formula, space group, system, method, remark, result, expt.
Ta4BP, I422, -, revTPSS, -, calculated electronic band gap 0.00 eV, -
Pb₃S₂Se, "C2/c, #15", -, sX-LDA, -, calculated minimum direct energy gap 0.536 eV, -
calcium metaniobate, "C2/m, #12", "(010)-oriented surface, 3.8 Å thick film", SG4, -, calculated minimum direct energy gap 3.462 eV, -
Al₄CoNi₂, "R3̄m, #166", "(0001)-oriented surface, 12.9 Å thick film", rev-vdW-DF2, -, calculated electronic band gap 0.00 eV, -
pentavanadium octasulfide, "C2/m, #12", "Au dopant on a vanadium site (site 1 of 3), substitution level 1/10", DFT (PBEsol), -, unit-cell edge length a 11.18 angstrom; cell length b 6.554 angstrom; unit-cell edge length c 7.810 angstrom; average distance from the impurity site to the 6 nearest atoms 2.512 angstrom; volume change per atom 3.347 %, -
IrPS₃Se, "C2/m, #12", -, r2SCAN+D3(BJ)-ATM+SOC, -, directional harmonic mean hole mass ⟨1/m_h*⟩⁻¹ 1.235 m₀, -
CaMg₃Zn₈, "Cm, #8", "Cd dopant on a Mg site (next to 3 Ca, 1 Mg and 12 Zn), substitution level 1/9", r2SCAN meta-GGA, -, average DOS within approximately ±0.4 eV of the Fermi level 0.284 states/eV per atom, -
alpha-gallium sesquioxide, "R3̄c, #167", "Te dopant on a Ga site, substitution level 1/16", HSE06 hybrid DFT, -, calculated largest spacing between adjacent energy levels near the Fermi level 2.672 eV; calculated energy of the lowest unoccupied state relative to the highest occupied state 0.000 eV, "undoped Ga2O3 (α, corundum, R-3c): band gap = 5.1 eV"
Ga₂InN₃, "Pmn2₁, #31", "Cd dopant on an In site, substitution level 1/4", r2SCAN meta-GGA, "doubtful: the moment doesn't fit the electron count, so bands are partly filled on this k-mesh", net spin magnetic moment per cell 0.511 μ_B; maximum site-projected spin moment 0.141 μ_B, -
ZrWGe, Pnma, -, DFT (PBEsol), -, E_f -0.55 eV per atom, -
ordered NbMo₀.₅W₀.₅PtAl₅, "Fmm2, #42", -, PET-OMat-S (machine-learned potential), -, S-wave velocity of the polycrystalline material 3.347 km/s; Debye temperature from elastic wave velocities 443.2 K, -
Cl₄GaOTa, -, "Br dopant on a Cl site in a sheet, substitution level 1/16", r2SCAN meta-GGA, -, electron affinity χ 4.98 eV, -
ClCsF₆, "R3̄m, #166", "(112̄0)-oriented surface, 8.6 Å thick film", DFT (PBEsol), -, electron affinity χ 4.93 eV, -
BiSbSe₃, "Pmn2₁, #31", "nanosheet, N = 3 layers", rVV10, -, calculated minimum direct energy gap 0.808 eV, -
hexagonal gadolinium sesquioxide, -, "Mo dopant on a Gd site, substitution level 1/12", HSE06 hybrid DFT, -, calculated energy of the lowest unoccupied state relative to the highest occupied state 3.415 eV; net spin magnetic moment per cell 80 μ_B; maximum site-projected spin moment 6.922 μ_B, -
Sn2Ge3Si7, Pm, "P substituting for Ge (site 2 of 3), 1 in 6", HSE06 hybrid DFT, -, calculated largest spacing between adjacent energy levels near the Fermi level 0.581 eV; calculated energy of the lowest unoccupied state relative to the highest occupied state 0.000 eV, -
CaCl₆Li₂Pb, "R3, #146", "Na dopant on a Li site (site 2 of 2), substitution level 1/8", HSE06 hybrid DFT, -, calculated largest spacing between adjacent energy levels near the Fermi level 5.274 eV; calculated energy of the lowest unoccupied state relative to the highest occupied state 5.274 eV, -
AlVO3, C2/m, -, r2SCAN meta-GGA, doubtful: the gap is so narrow that the bands may be crossed or inverted, calculated electronic band gap 0.12 eV, -
NiAs-type IrSb, -, "(112̄0)-oriented surface, 10.0 Å thick film", HSE06 hybrid DFT, -, workfunction 5.09 eV, -
ordered In₀.₅Al₀.₅Se, "C2/c, #15", -, BLYP, -, calculated electronic band gap 0.57 eV, -
Pt₅Rh₆Ta, "Cmmm, #65", "(010)-oriented surface, 5.8 Å thick film", MACE-MPA-0 (machine-learned potential), -, surface formation energy 1.90 J m⁻², -
Ga₃GeTa₄V₄, "P2/m, #10", -, DFT (PBEsol), -, E_f -0.27 eV per atom, -
Ca₃In₂Mg₂, "Immm, #71", "(010)-oriented surface, 10.0 Å thick film", HSE06 hybrid DFT, -, average DOS within approximately ±0.2 eV of the Fermi level 0.649 states/eV per atom, -
CuF3, C2/m, "sheet, 2 layers", r2SCAN+D3(BJ), -, cleavage energy E_cl 0.22 J m⁻², -
BiCuF₂S, "Cmcm, #63", "(100)-oriented surface, 5.8 Å thick film", SevenNet-0 (machine-learned potential), -, surface formation energy 0.35 J m⁻², -
bismuth oxytelluride, "I4/mmm, #139", "S dopant on a Te site, substitution level 1/5", r2SCAN meta-GGA, -, average DOS within approximately ±0.4 eV of the Fermi level 0.023 states/eV per atom, -
CoNiRu, "Pmm2, #25", "(010)-oriented surface, 12.5 Å thick film", DFT (PBEsol), -, average DOS within approximately ±0.2 eV of the Fermi level 1.427 states/eV per atom; spin polarization near the Fermi level -28.89 %; maximum site-projected spin moment 1.619 μ_B, -
diarsenic tritelluride, -, "Cl dopant on a Te site (3-fold site) in a sheet, 16.7% Cl doping", r2SCAN+D3(BJ), "doubtful: the moment doesn't fit the electron count, so bands are partly filled on this k-mesh", net spin magnetic moment per cell 0.668 μ_B; maximum site-projected spin moment 0.186 μ_B, -
IrAu2Zn5, I4/mmm, "(100) surface, 6.0 Å film", DFT (PBEsol), "doubtful: the cells may differ in a second way, such as a distortion that only some of them made, so their differences needn't come from the stated change", surface formation energy 1.33 J m⁻², -
GeRhY, "Pnma, #62", "(110)-oriented surface, 9.1 Å thick film", r2SCAN+SOC, "doubtful: the cells may differ in a second way, such as a distortion that only some of them made, so their differences needn't come from the stated change", average DOS within approximately ±0.2 eV of the Fermi level 0.675 states/eV per atom, -
IrCuAl2, Cmme, "Zn substituting for Al (14-fold site), 1 in 24", DFT (PBEsol), -, average DOS within approximately ±0.4 eV of the Fermi level 0.063 states/eV per atom, -
filled beta-Mn-type Mo₃NPd₂, -, "(001)-oriented surface, 6.8 Å thick film", HSE06 hybrid DFT, doubtful: it includes the strain energy of another functional's geometry, surface formation energy 2.70 J m⁻², -